Computed values

Task: estimate the r²SCAN result for a dilute P solute in YZrN2 (R-3m).
Answer: P solution energy E_sol -0.83 eV, phosphorus solution energy E_sol at saturation 2.67 eV and P solute misfit volume ΔV 14.2 Å^3

Task: estimate the r²SCAN result for a single phosphorus impurity atom in PdNiSi₂ (Pmc2₁).
Answer: P solution energy E_sol 0.28 eV, phosphorus solution energy E_sol at saturation 0.58 eV and P solute misfit volume ΔV 0.2 Å^3

Task: estimate the r²SCAN result for a dilute P solute in NiSi2 (Fm-3m).
Answer: P solution energy E_sol 0.52 eV, phosphorus solution energy E_sol at saturation 0.83 eV, P solute misfit volume ΔV 2.0 Å^3 and binding energy E_b of the P–vacancy pair 0.23 eV

Task: estimate the r²SCAN result for a dilute P solute in HfNbC (Pmn21).
Answer: P solution energy E_sol -1.23 eV, phosphorus solution energy E_sol at saturation 1.72 eV and P solute misfit volume ΔV 11.0 Å^3

Q: What does r²SCAN give for a single phosphorus impurity atom in Hf₄BN₃ (Pm3̄m)?
A: The P solution energy E_sol is -0.61 eV, the phosphorus solution energy E_sol at saturation is 2.18 eV and the P solute misfit volume ΔV is 12.5 Å^3.

Task: estimate the r²SCAN result for a dilute P solute in Co3C (Pnma).
Answer: P solution energy E_sol -0.97 eV, phosphorus solution energy E_sol at saturation 0.39 eV and P solute misfit volume ΔV 7.1 Å^3

Q: What does r²SCAN give for a single phosphorus impurity atom in Ti₂HfC₃ (Immm)?
A: The P solution energy E_sol is -0.29 eV, the phosphorus solution energy E_sol at saturation is 1.35 eV and the P solute misfit volume ΔV is 10.1 Å^3.

Q: What does r²SCAN give for a single phosphorus impurity atom in Y₂Ge₅ (Pmmn)?
A: The P solution energy E_sol is -0.72 eV, the phosphorus solution energy E_sol at saturation is 0.96 eV, the P solute misfit volume ΔV is -5.1 Å^3 and the heat of solution at saturation minus that from the element is 1.68 eV.

Task: estimate the GGA-PBEsol result for a single phosphorus impurity atom in Ti₃B₄ (Immm).
Answer: P solution energy E_sol -1.97 eV, phosphorus solution energy E_sol at saturation 1.26 eV and P solute misfit volume ΔV 5.5 Å^3

Task: estimate the r²SCAN result for a single phosphorus impurity atom in ordered Hf₀.₇₅Ti₀.₂₅N (R3̄m).
Answer: P solution energy E_sol 0.43 eV, phosphorus solution energy E_sol at saturation 2.38 eV and P solute misfit volume ΔV 12.1 Å^3

Task: estimate the r²SCAN result for a single phosphorus impurity atom in ε-CoSi.
Answer: P solution energy E_sol -0.42 eV, phosphorus solution energy E_sol at saturation 0.69 eV, P solute misfit volume ΔV -0.5 Å^3 and heat of solution at saturation minus that from the element 1.11 eV

Q: What does r²SCAN give for a dilute P solute in Nb2C (P-3m1)?
A: The P solution energy E_sol is -0.62 eV, the phosphorus solution energy E_sol at saturation is 2.17 eV, the P solute misfit volume ΔV is 9.0 Å^3 and the binding energy E_b of the P–vacancy pair is 0.19 eV.

Task: estimate the r²SCAN result for a dilute P solute in Co7Pt (Fm-3m).
Answer: P solution energy E_sol -0.11 eV, phosphorus solution energy E_sol at saturation 1.26 eV and P solute misfit volume ΔV 0.1 Å^3

Task: estimate the r²SCAN result for a single phosphorus impurity atom in Ni₃CoSi₄ (Pm).
Answer: P solution energy E_sol -0.40 eV, phosphorus solution energy E_sol at saturation 0.06 eV and P solute misfit volume ΔV -0.4 Å^3